First-principles data

r2SCAN+U run on LiAl(CO3)2 in R-3 finished: D_calc = 2.95 g/cm3, E_compound − E_competing phases = -48 meV/atom
r2SCAN run on Sc4Mg3Cu in P4/mmm finished: D_calc = 3.00 g/cm3, E_compound − E_competing phases = 19 meV/atom, cohesive energy (E_coh) = 3.22 eV per atom, total DOS at the Fermi energy = 0.77 per eV per atom